Calculated properties

r²SCAN+D3(BJ) gives V4Se4BrCl3 [Cm, monoclinic] (remark: doubtful: the cell and its end members may not have kept one structure) an E_mix (ref. VSeBr and VSeCl, both P21/m) of 1.906 meV/atom.